Computed values

DFT-r2SCAN predicts that PtCuAg$_2$ (space group Pmm2, #25) has a real part ε$_1$ of the complex permittivity for 633 nm light of -7.3 and an ε″(633 nm) of 18.

DFT-r2SCAN gives Mg$_2$Ir (space group Cmcm, #63) a real part ε$_1$ of the complex permittivity for 633 nm light of -1.7 and an ε″(633 nm) of 19.

DFT-r2SCAN gives Mg$_3$Rh$_2$Ga$_2$ (space group R$\bar{3}$m, #166) a real part ε$_1$ of the complex permittivity for 633 nm light of 0.61 and an ε″(633 nm) of 14.

DFT-r2SCAN gives BaPd$_2$Au (space group R$\bar{3}$m, #166) a real part ε$_1$ of the complex permittivity for 633 nm light of 1.9 and an ε″(633 nm) of 20.

DFT-r2SCAN gives Ta$_5$Ni$_4$P$_4$ (space group I4/m, #87) a real part ε$_1$ of the complex permittivity for 633 nm light of 4.8 and an ε″(633 nm) of 21.

DFT-r2SCAN predicts that Ca$_3$PdSn$_5$ (space group P$\bar{6}$2m, #189) has a real part ε$_1$ of the complex permittivity for 633 nm light of -3.3 and an ε″(633 nm) of 21.

DFT-r2SCAN gives ScPdGe (space group P$\bar{6}$m2, #187) a real part ε$_1$ of the complex permittivity for 633 nm light of 0.38 and an ε″(633 nm) of 25.

DFT-r2SCAN gives HfNbC2 (space group P4/mmm) a real part ε$_1$ of the complex permittivity for 633 nm light of 3.8 and an ε″(633 nm) of 7.3.

DFT-r2SCAN gives Ca$_3$Pt$_2$Au (space group P4/mmm, #123) a real part ε$_1$ of the complex permittivity for 633 nm light of -15 and an ε″(633 nm) of 13.

DFT-r2SCAN gives RhPdZnIn (space group F-43m) a real part ε$_1$ of the complex permittivity for 633 nm light of -4.3 and an ε″(633 nm) of 15.

DFT-r2SCAN gives Zr$_5$Rh$_2$In$_4$ (space group Pbam, #55) a real part ε$_1$ of the complex permittivity for 633 nm light of 1.3 and an ε″(633 nm) of 24.

DFT-r2SCAN gives Sr2TiRuO6 (space group P4/mmm) a real part ε$_1$ of the complex permittivity for 633 nm light of 7.8 and an ε″(633 nm) of 0.66.

DFT-r2SCAN gives LaNiPdGe2 (space group P4/nmm) a real part ε$_1$ of the complex permittivity for 633 nm light of -0.14 and an ε″(633 nm) of 12.

DFT-r2SCAN predicts that TaPd (space group P4/nmm, #129) has a real part ε$_1$ of the complex permittivity for 633 nm light of 6.3 and an ε″(633 nm) of 22.

DFT-r2SCAN gives ScAgAl$_2$ (space group Pnma, #62) a real part ε$_1$ of the complex permittivity for 633 nm light of -0.01 and an ε″(633 nm) of 30.

DFT-r2SCAN predicts that Zr3Ir2Zn3 (space group P-62m) has a real part ε$_1$ of the complex permittivity for 633 nm light of -2.8 and an ε″(633 nm) of 19.

DFT-r2SCAN predicts that TiNbMn$_2$ (space group Fm$\bar{3}$m, #225) has a real part ε$_1$ of the complex permittivity for 633 nm light of 19 and an ε″(633 nm) of 28.

DFT-r2SCAN gives Ag3Zn4Al2 (space group C2/m) a real part ε$_1$ of the complex permittivity for 633 nm light of -21 and an ε″(633 nm) of 18.

DFT-r2SCAN gives Ta2Ni3Si (space group P63/mmc) a real part ε$_1$ of the complex permittivity for 633 nm light of -0.55 and an ε″(633 nm) of 23.

DFT-r2SCAN gives Ag$_6$Al$_5$ (space group P1, #1) a real part ε$_1$ of the complex permittivity for 633 nm light of -21 and an ε″(633 nm) of 19.

DFT-r2SCAN predicts that ZrRuSi (space group Pnma) has a real part ε$_1$ of the complex permittivity for 633 nm light of 9.0 and an ε″(633 nm) of 22.

DFT-r2SCAN gives YAsO (space group Imm2, #44) a real part ε$_1$ of the complex permittivity for 633 nm light of 7.2 and an ε″(633 nm) of 20.

DFT-r2SCAN predicts that MgRu$_2$Si$_2$ (space group P4/mbm, #127) has a real part ε$_1$ of the complex permittivity for 633 nm light of 0.81 and an ε″(633 nm) of 14.

DFT-r2SCAN predicts that Pt$_4$Sn$_5$ (space group P6$_3$/mmc, #194) has a real part ε$_1$ of the complex permittivity for 633 nm light of -2.6 and an ε″(633 nm) of 15.

DFT-r2SCAN predicts that Ag$_2$AuZn$_8$ (space group C2/m, #12) has a real part ε$_1$ of the complex permittivity for 633 nm light of -19 and an ε″(633 nm) of 27.

DFT-r2SCAN gives SrLaAuGe (space group F-43m) a real part ε$_1$ of the complex permittivity for 633 nm light of 5.8 and an ε″(633 nm) of 22.

r2SCAN+rVV10 predicts that La6SiAs2Te3 (space group C2/m) has a real part ε$_1$ of the complex permittivity for 633 nm light of 6.9 and an ε″(633 nm) of 4.1.

DFT-r2SCAN predicts that CaPdIn (space group P$\bar{6}$2m, #189) has a real part ε$_1$ of the complex permittivity for 633 nm light of -12 and an ε″(633 nm) of 11.

DFT-r2SCAN predicts that DyOs$_2$Si$_2$ (space group I4/mmm, #139) has a real part ε$_1$ of the complex permittivity for 633 nm light of 0.14 and an ε″(633 nm) of 7.9.

DFT-r2SCAN gives SrRhSb (space group Pnma, #62) a real part ε$_1$ of the complex permittivity for 633 nm light of -0.31 and an ε″(633 nm) of 6.9.

DFT-r2SCAN predicts that BaPt$_2$GeSi (space group P4/nmm, #129) has a real part ε$_1$ of the complex permittivity for 633 nm light of -8.2 and an ε″(633 nm) of 15.

DFT-r2SCAN predicts that HfNbMn (space group I4mm, #107) has a real part ε$_1$ of the complex permittivity for 633 nm light of 7.8 and an ε″(633 nm) of 32.